Q: What does r2SCAN give for triclinic SrGe2O4 [P-1, triclinic]?
A: The theoretical density is 4.59 g/cc and the cohesive energy is 5.13 eV atom⁻¹.

Q: What does r2SCAN give for FeNiAs [P4/nmm] (no spin)?
A: The theoretical density is 8.53 g/cc, the cohesive energy is 3.97 eV atom⁻¹ and the total density of states (TDOS) at E_F is 1.997 per eV per atom.